First-principles data

Crystal & Space group & Functional & Result \\
\hline
V$_{3}$Ru$_{5}$ & Pbam, orthorhombic & r2SCAN meta-GGA & imaginary part of the interband dielectric function at 3 eV 39; imaginary part of the interband dielectric function at 5 eV 10 \\
KAcTeSe & R3m & r2SCAN+rVV10 shifted to the HSE06 gap & refractive index for 589 nm light polarised normal to the c axis 2.49; refractive index along the c axis at 589 nm 2.33 \\
CaYNi$_{4}$In$_{2}$ & Pmm2, orthorhombic & r2SCAN meta-GGA & hyperbolic spectral bandwidth Δ(ħω) 0.00 eV; mean imaginary part of the interband dielectric function from 800 to 2500 nm 39 \\
Bi$_{4}$Ir$_{6}$O$_{19}$ & I23, cubic & r2SCAN meta-GGA & DOS at the Fermi level 0.21 per eV per atom \\